Calculations on an O vacancy near the interface of GeO2 on Ge(001) (0.8 Å into the Ge from interface 2, at a site bonded to 2 Ge) with DFT-HSE06 (remark: one site in one model; one charge is only metastable; not converged with the cell's size; this method missed its lab check) yield an optical (vertical) transition level ε_opt(-1→0) above the valence band edge of Ge of 0.75 eV, an E(q = 0, geometry of q = -1) − E(q = 0, relaxed geometry) of 0.09 eV and a 1D configuration coordinate offset ΔQ, charge states 0/-1 of 2.9 amu^½ Å.
With DFT-HSE06, we obtain for interstitial H near the interface of pseudomorphic Ge on Si(001) (2.7 Å into the Si from interface 1, bonded to 1 Ge + 1 Si at charge +1, bonded to 1 Si at charge -1) (remark: one site in one model; a metastable level; its depth differs with its charge; this method missed its lab check; includes rebonding) an optical (vertical) transition level ε_opt(+1→0) above the valence band edge of Ge of 0.16 eV, an E(q = 0, geometry of q = +1) − E(q = 0, relaxed geometry) of 0.12 eV, an optical (vertical) transition level ε_opt(0→+1) above the valence band edge of Ge of -0.03 eV, an E(q = +1, geometry of q = 0) − E(q = +1, relaxed geometry) of 0.08 eV and a 1D configuration coordinate offset ΔQ, charge states +1/0 of 7.4 amu^½ Å.